| Compound | Space group | Case | Functional | Result |
|---|---|---|---|---|
| ReSTe | F-43m, no. 216 | under +1.5% shear between [001] and [110] | PBE | mean nearest-neighbour distance 2.503 Å; min. Te–1NN distance 2.812 Å; d_max from Te to its first coordination shell 2.834 Å |
| BiSb3Se6 | R3m, no. 160 | -4.5% (0001) biaxial strain, out-of-plane dimension fixed | PBE+D3(BJ) | mean nearest-neighbour distance 2.798 Å; min. Sb–1NN distance 2.754 Å; d_max from Sb to its first coordination shell 2.919 Å |
| In4GaPAs4 | I4mm, no. 107 | +2.25% (001) biaxial strain, out-of-plane dimension fixed | PBE | mean nearest-neighbour distance 2.740 Å; min. As–1NN distance 2.662 Å; d_max from As to its first coordination shell 3.058 Å |
| pyrochlore Bi2Sn2O7 | Fd-3m | +4.5% biaxial strain in the (001) plane, other dimensions held | PBEsol | mean nearest-neighbour distance 2.192 Å; min. Sn–1NN distance 2.118 Å; d_max from Sn to its first coordination shell 2.146 Å |
| Pd3AlPb2Br2 | Imm2, no. 44 | lattice parameters set to Pd3AlPb2I2 values | rev-vdW-DF2 | mean nearest-neighbour distance 2.718 Å; avg. 1NN shell distance (Br site) 2.830 Å |
| NaSr3BiO6 | R-3c | +2.4% uniaxial strain along [1-100], other dimensions held | PBE | mean nearest-neighbour distance 2.278 Å; min. Na–1NN distance 2.471 Å; d_max from Na to its first coordination shell 2.512 Å |
| Pd2Ni2GeSi3 | Pm, no. 6 | +3% (001) biaxial strain, out-of-plane dimension fixed | PBEsol | mean nearest-neighbour distance 2.386 Å; min. Ni–1NN distance 2.391 Å; d_max from Ni to its first coordination shell 2.928 Å |
| V2NiS5 | - | two-dimensional crystal | PBE | mean nearest-neighbour distance 2.266 Å; out-of-plane distance between the outermost atoms 4.087 Å; lattice parameter along the a axis 3.194 Å; length of lattice vector b 14.57 Å; average distance from the V site to its 8 nearest neighbors 2.451 Å |